Computed values

- the gas-phase dissociation RhCp(C2H4)2 → Rh(C2H4)2 + Cp: PBE0-D3(BJ)//ωB97X-D3(BJ) (remark: not checked against measurements) bond dissociation energy at 0 K 3.35 eV